Calculated properties

We ran LAK on r2SCAN geometries on an O atom (neighbours Zn at 1.81 Å (which has 3 O), Zn at 1.88 Å (4 O), Zn at 2.06 Å (4 O), Zn at 2.07 Å (4 O); 2.76 Å from the defect) at an O vacancy (charge +2; the missing O was bonded to 1 In and 3 Zn; nearest metals Zn at 2.4 Å, In at 2.4 Å, Zn at 2.5 Å, Zn at 2.7 Å and Zn at 2.9 Å) in amorphous In-Zn-O with In:Zn = 1:3 (remark: such values missed their lab check; a learned potential made the glass) and found that its oxygen-17 quadrupolar coupling C_Q is 3.64 MHz and its electric field gradient asymmetry parameter is 0.49.

We ran optB88-vdW//rev-vdW-DF2 on the reaction Co(tmeda)Cl2* → Co(tmeda)Cl* + Cl* on Si-terminated CoSi2(111) precovered with 8.1 Cl per nm² (1.49 nm² cell, tmeda: tetramethylethylenediamine) (remark: the same calculation in rev-vdW-DF2 missed its lab check on clean surfaces' barriers; the surface itself rearranges; the barrier may be far too high, as the path may not begin at the reactant's lowest pose; only an estimate, as no saddle converged) and found that its transition-state energy relative to the adsorbed reactant is 1.98 eV.

We ran r2SCAN on ruthenium on Sc sites in the Al3Sc(111) / Ta-terminated WC-type TaN(0001) coincidence interface (solute on an Sc site 3.6 Å from the interface, one per 0.87 nm², 1:4 cell match, 0° rotation, TaN strain -1.6% and -1.6%) (remark: not checked against measurements; an idealized interface, with no sites tried inside the TaN) and found that its solute segregation energy, referenced to a substitutional site in bulk Al3Sc (negative values favour segregation) is -0.01 eV.

We ran ωB97M-V/SMD//B3LYP-D4 with 12 explicit outer waters plus a DLPNO-CCSD(T) correction found without them on the aqueous equilibrium [Au(NO3)(H2O)3]²⁺ ⇌ [Au(NO3)(OH)(H2O)2]⁺ + H⁺ (ligand, in any protonation state: nitrate) (remark: the same calculation in ωB97M-V/SMD missed its lab check; the method's mean absolute error on like measurements is 1.9 log units) and found that its pK_a at 25 °C is -3.6.

We ran ωB97X-D3(BJ) on the product complex of the gas-phase ligand exchange TaH2Br3 + AlH3 → TaH3Br2 + AlH2Br (singlet) and found that its Al-Br bond distance (bond that forms during the reaction) is 2.26 Å and its Al-Br Mayer bond order (bond formed by the reaction) is 1.13.

When an O atom (in C3H6O2; bonded to C, and to Si of the surface) of reacted EtCOOH (turned into C4H9O2 (with CH3 from the slab, on Si)) on a-SiO2 with 2.1 OSiMe3/nm² and 2.1 OH/nm² (adsorbed at a surface density of 0.69 × 10¹⁴ per cm²) is calculated with PBEsol ΔSCF on r2SCAN+rVV10 geometries (remark: not checked against measurements; one small patch, and a learned potential made the glass; the surface is metastable, as it has a lower form; other products may be lower), the ΔEB(O 1s) relative to gaseous CH3CH2COOH, O bonded to C is -1.53 eV.

We ran HSE06 on the point defect Ir_Mg in ordered Mg0.25Zn0.75Se [P-43m, No. 215] (ordered alloy, chemical potentials referenced to the elemental phases) (remark: a hybrid suits this metal reservoir poorly; not checked against measurements) and found that its formation energy (EF = Eg/2) is 4.28 eV, its energetically most favorable charge state, Fermi level halfway between VBM and CBM is 0.00 e, its formation energy at the VBM for charge state +2 is 3.13 eV, its formation energy at the VBM for charge state +1 is 3.42 eV, its formation energy at the VBM for charge state 0 is 4.28 eV and its formation energy at the VBM for charge state -1 is 6.61 eV.

We ran HSE06-D3(BJ) on r2SCAN+rVV10 geometries on an isolated C atom on free-standing pristine single-layer 1H-MoS2 (placed at its deepest site) (remark: a lower state that displaces an atom of the sheet isn't counted) and found that its calculated Γ–Γ electronic gap with 81 membrane atoms per supercell is 2.27 eV.

We ran rev-vdW-DF2 on COOH adsorbed on the ZrAl3(110) surface, D0₂₃ structure, Al-terminated (remark: this method missed its lab check) and found that its energy of formation from H2O(g), CH4(g) and H2(g) is 0.82 eV.

When Tc on Sn's site in rutile SnO2 [P42/mnm] (charge 0, spin 3/2, about D2h symmetry, nucleus: Sn with 6 O at 2.06 to 2.07 Å, 3.71 Å from the atom with the most spin, mean of 4 alike, the lower in isotropic coupling's size of 2 such) is calculated with r2SCAN on HSE06 geometries, the Voronoi spin population of the atom is 0.004 electrons.

We ran binary-encounter-Bethe (BEB) theory on G0W0 levels//ωB97X-D3(BJ) on gaseous Y(iPr-fmd) (name: (N,N'-diisopropylformamidinato)yttrium) (remark: not checked against measurements) and found that its total electron-impact ionization cross section at 50 eV is 30.2 Å², its total electron-impact ionization cross section at 70 eV is 31.0 Å², its total electron-impact ionization cross section at 100 eV is 29.5 Å², its total electron-impact ionization cross section at 200 eV is 22.8 Å², its total electron-impact ionization cross section at 500 eV is 13.2 Å² and its total electron-impact ionization cross section at 1000 eV is 7.94 Å².

When a nearest-neighbor Al_Si–B_Si pair in hafnon (hafnium orthosilicate) (charge -1, spin 1/2, about Cs symmetry, nucleus: O with 1 Al at 1.73 Å and 2 Hf at 2.04 to 2.15 Å, 2.77 Å from the atom with the most spin, mean of 2 alike) is calculated with DD-PBE0 on HSE06 geometries, the isotropic ¹⁷O HFCC is -2.42 MHz, the anisotropic part b of the ¹⁷O hyperfine interaction (A∥ = a_iso + 2b) is -3.22 MHz and the Voronoi spin population of the atom is 0.016 electrons.

We ran LDA on antipolar orthorhombic (Pbca) HfO2 with N on 1.56% of the anion sites and F on 1.56% of the anion sites (fully relaxed Hf32O62NF supercell) (remark: not checked against measurements) and found that its total energy difference with respect to the polar Pca2_1 polymorph is -16.8 meV per formula unit.

We ran HSE06 on O-deficient site (V_O) with 2 H added, close to the a-ZrO2/a-Al2O3 interface (0.1 Å from interface 1 on the amorphous Al2O3 side) (remark: one site in one model; includes a wider rearrangement of the stack; a lower structure may be missing; the passivant doesn't stay bonded at the defect; not checked against measurements) and found that its energy required to remove 2 H as free atoms, with EF at the VBM of amorphous ZrO2 is 10.82 eV and its energy released on binding 2 free H atoms, for EF at mid-gap of amorphous ZrO2 is 5.76 eV.

We ran rev-vdW-DF2//r2SCAN+rVV10 on the ligand transfer F* + Hacac → acac* + HF, which hands acac to a top Ga atom (originally bonded to 5 F) on amorphous GaF3 (1.39 nm² cell) (remark: not checked against measurements; one site of one small amorphous model; other bonds change too) and found that its ΔE_rxn (separated reactants → adsorbed products, before desorption) is -0.92 eV.

We ran r2SCAN ΔSCF on HSE06 geometries on a Hf atom (bonded to 5 O at 1.91 to 2.18 Å; 3.5 Å from the defect's centre; 2.8 Å into the amorphous Hf0.5Zr0.5O2 from the SiO2/Hf0.5Zr0.5O2 interface nearest the channel's lower face) at interstitial H (charge +1; 1.0 Å into the amorphous Hf0.5Zr0.5O2 from the SiO2/Hf0.5Zr0.5O2 interface nearest the channel's lower face) in a stack of Hf0.5Zr0.5O2-on-SiO2 dielectric stack on the (001) surface of silicon (remark: atoms' shifts narrowly missed their lab check; one small model of the interface; a final state kept from drawing electrons into an empty level; the frozen core made Hf's shifts 21% too large in test molecules) and found that its ΔBE(Hf 4f) vs. the interior mean of defect-free amorphous Hf0.5Zr0.5O2 is 0.20 eV.

We ran r2SCAN on the point defect B_O in cubic lanthanum(III) oxide [Ia-3, No. 206] and found that its dNN(B–O) at q = +5 is 1.38 Å, its magnitude of the B displacement from its lattice site for defect charge +5 is 3.02 Å, its dNN(B–O) at q = +4 is 1.39 Å, its magnitude of the B displacement from its lattice site for defect charge +4 is 3.13 Å, its dNN(B–O) at q = +3 is 1.38 Å and its magnitude of the B displacement from its lattice site for defect charge +3 is 2.44 Å.

When interstitial Br in Ta [Im-3m] (most stable site, Br next to 6 Ta, Br taken from Br2 gas) is calculated with PBEsol on rescaled r2SCAN geometries (remark: not checked against measurements), the solution energy without ZPE correction is 3.84 eV and the solution energy including r2SCAN zero-point energy is 3.88 eV.

We ran optB88-vdW//rev-vdW-DF2 on the reaction AlH(dmap)* → Al(dmap)* + H* on Al/Cu-terminated η2-CuAl(001) (axes b < c < a) (dmap: 1-dimethylamino-2-propoxide) (remark: the same calculation in rev-vdW-DF2 missed its lab check) and found that its transition-state energy relative to the adsorbed reactant is 0.71 eV.

When a Ga atom (bonded to 4 O at 1.82 to 1.95 Å) in amorphous Ga-Zn oxide (Ga:Zn = 5:1) (defect-free, quenched sample 3) is calculated with HSE06 on r2SCAN geometries (remark: such values missed their lab check; a learned potential made the glass), the C_Q (e²qQ/h) of ⁷¹Ga is 24.8 MHz.

We ran r2SCAN on Cl-doped ZnSe (F-43m, 6.25% of Se sites substituted, 1.4×10²¹ cm⁻³) (neutral dopants in a periodic supercell, undoped r2SCAN lattice parameters, without SOC) (remark: not checked against measurements) and found that its folding-corrected band slope dE/dk at the Fermi surface relative to the undoped band's is 0.97, its fraction of spectral weight remaining in the unfolded band at the Fermi surface (FS) is 87 %, its Cl-projected weight of the band at EF is 4.4 % and its wavefunction weight of the undoped band on the replaced atom at kF is 2.7 %.

When a shorted capacitor of polar (Pca21) Hf0.5Zr0.5O2 (001) between W(110) electrodes (8 cation planes thick, ordered alloy, bcc W strained to fit the film, abrupt single-domain model, polarization counted from cubic fluorite, with Mo in place of the metal of the electrode's first plane at its top interface, polarized toward the top interface, at the interface that the polarization points away from) is calculated with r2SCAN+rVV10 (remark: not checked against measurements), the interlayer spacing between the last cation layer of the film and the first electrode layer is 2.79 Å, the corrugation of the electrode plane nearest the film is 0.23 Å, the areal charge density σ of the nearer electrode half from Bader analysis is 3.21 e/nm², the mean Bader charge on the outermost oxygen atoms of the film is -1.26 e and the max. height of film O above the film's terminating cation layer is 1.48 Å.

We ran HSE06 on r2SCAN geometries on a Zn atom (with a share of the trapped electrons; neighbours O at 1.93 and 1.96 Å; H at 2.05 Å; nearest metal Zn at 2.35 Å; 1.82 Å from the defect) at an O vacancy with one H 2.6 Å away (charge -1; as H on metal; the missing O was bonded to 1 Ga and 2 Zn; the metals nearest to the vacant site are Zn at 1.4 Å, Zn at 1.5 Å, Zn at 1.8 Å, Ga at 2.5 Å and Zn at 2.9 Å) in amorphous Ga-Zn-O with Ga:Zn = 1:5 (remark: such values missed their lab check; a learned potential made the glass; it may ionize in a larger cell; metals trap two of the electrons, and in HSE06 such forms are almost never as stable as charge +1) and found that its electric quadrupole interaction constant C_Q(⁶⁷Zn) is 30.8 MHz and its electric field gradient asymmetry parameter is 0.46.

We ran harmonic transition-state theory on rev-vdW-DF2 on the reaction Rh(EtCp)(cod)* + H* → Rh(cod)* + EtCpH* on Rh(100) (EtCpH: 1-ethylcyclopentadiene, cod: 1,5-cyclooctadiene) (remark: this method missed its lab check on barriers; the program warned about an electronic state; only an estimate, as no saddle converged) and found that its log10 of the reverse rate constant in s⁻¹ at 300 °C, per site at unit coverages is -9.8.

When V_O near the a-La2O3/a-HfO2 interface (interface 2, depth 1.5 Å into a-La2O3, CN(Hf) = 1, CN(La) = 2) is calculated with TASK (remark: one site in one model; the glass itself may hold the carrier; the same calculation in HSE06 missed its lab check), the thermodynamic charge-state transition energy (+1/0) measured from the valence band top of amorphous La2O3 is 3.91 eV.

We ran r2SCAN+rVV10 on the band of the C-H stretch of CH bonded to two C and Ru (4 modes per cell) at the reacting site after the step O-H* + Ru(EtCp)(dmpd) → O-Ru(EtCp)* + Hdmpd (dmpd = 2,4-dimethylpentadienyl) on OH-covered monoclinic HfO2(-111) (2.3 terminal OH nm⁻², 2.3 bridging OH nm⁻²) (lateral cell size 1.3 nm²) (remark: not checked against measurements; the product may have lower forms) and found that its per-cell infrared absorption intensity for light polarized normal to the surface is 2.5 km/mol.

We ran LAK on r2SCAN geometries on a Zn atom (neighbours O at 1.92, 1.94 and 1.97 Å; H at 1.86 Å; nearest metal Zn at 2.95 Å; 1.86 Å from the defect) at an O vacancy holding one H (charge 0; as H on metal; the missing O was bonded to 2 In and 2 Zn; nearest metals In at 1.6 Å, In at 2.1 Å, Zn at 2.3 Å, Zn at 3.1 Å and Zn at 3.5 Å) in a-InGaZnO (In:Ga:Zn = 5:1:6) (remark: not checked against measurements; a learned potential made the glass; it may ionize in a larger cell; the isotropic part lacks core polarization; this form is never the stable one in HSE06) and found that its Fermi contact term a_iso for ⁶⁷Zn is 22.4 MHz, its zinc-67 principal hyperfine parameter A of smallest magnitude is 19.7 MHz, its ⁶⁷Zn hyperfine principal value (intermediate in magnitude) is 20.1 MHz and its principal value of A(⁶⁷Zn) with the largest magnitude is 27.4 MHz.

When interstitially incorporated In in amorphous Y2O3 (ground-state site in each structural model, averaged over models) is calculated with PBEsol on r2SCAN geometries (remark: not checked against measurements; a learned potential made the glass), the (+3/+1) defect level above the top of the valence band is 1.77 eV and the (+1/0) defect level above the top of the valence band is 3.35 eV.

We ran ωB97X-D3(BJ) on gaseous Hf(OH)3Cl and found that its μ_tot is 3.66 D.

When an N atom (bonded to 2 C, and to Ge of the surface) of intact adsorbed pyridine on Cl:Si0.5Ge0.5(100)-(2×1) with both atoms of every dimer singly Cl-terminated (adsorbed at a surface density of 0.82 × 10¹⁴ per cm²) is calculated with r2SCAN on r2SCAN+rVV10 geometries (remark: one random arrangement of the alloy; a bond of the surface opens), the ground-state q_Bader(N) is -1.38 e.

When the band of the bend of OH bonded to two Al (the 2nd highest in wavenumber of 3 such; one mode per cell) at the reacting site after the step O-H* + SiPh(OMe)3 → O-SiPh(OMe)2* + MeOH on OH-terminated α-Al2O3(0001) with 15.3 bridging OH nm⁻² (lateral cell size 1.4 nm²) is calculated with r2SCAN+rVV10 (remark: such values missed their lab check in r2SCAN+rVV10; the product may have lower forms), the harmonic vibrational wavenumber ν̃ is 896 cm^-1.

When an O atom (bonded to 1 Ga and 2 Zn; 3.71 Å from the defect) at interstitial H (charge -1; as a hydroxyl; nearest metals Ga at 2.4 Å, Zn at 2.7 Å, Ga at 2.8 Å, Ga at 3.0 Å and Ga at 3.0 Å) in amorphous Ga-Zn oxide (Ga:Zn = 2:1) is calculated with LAK on r2SCAN geometries (remark: such values missed their lab check; a learned potential made the glass; metals trap two of the electrons), the oxygen-17 quadrupolar coupling C_Q is 3.60 MHz.